According to r²SCAN with semicore states, an O atom (bonded to 1 Ga and 2 Zn at 1.81 to 1.92 Å) in InGaZnO₄ (amorphous, low density, 4.75 g/cm³) (pristine structure from quench run 5) (remark: such values missed their lab check; a learned potential made the glass) has a C_Q(¹⁷O) of 6.10 MHz.